Computed values

Q: What does HISS give for a Ge2O≡Si• center near the interface of HfO₂/SiO₂ with Si₀.₇₅Ge₀.₂₅(001) coherently strained to Si (0.4 Å into the Si0.75Ge0.25 from interface 4, the lower (001) face of Si0.75Ge0.25 against SiO2, total charge 0, reaction: Si-H → bare Si + H in a nearby bond) (remark: one path at one site in one model; the bonds that change differ from those named; the same calculation in HSE06 missed its lab check)?
A: The ETS − EIS is 3.19 eV, the activation energy for the reverse reaction, Ea,r is 1.32 eV and the ΔE_rxn is 1.87 eV.